Formula & Symmetry & System & Method & Result \\
\hline
tetragonal Ta5Ge3 & P4mm, tetragonal & - & r2SCAN & modulus of elasticity in shear 98 GPa; modulus of elasticity 251 GPa \\
hR24-WB3 & R-3m & (01-12) surface & PBEsol & work function φ 5.42 eV \\
orthorhombic Pd3Au6Sn & Cmmm, orthorhombic & - & r2SCAN+rVV10 & mass density 16.12 g/cm^3; E_compound − E_competing phases 6 meV/atom; E_coh 4.17 eV/atom; density of states at the Fermi energy 0.24 per eV per atom \\
Li7O2F3 & I4/mmm & - & HSE06 & theoretical lowest direct bandgap 7.18 eV \\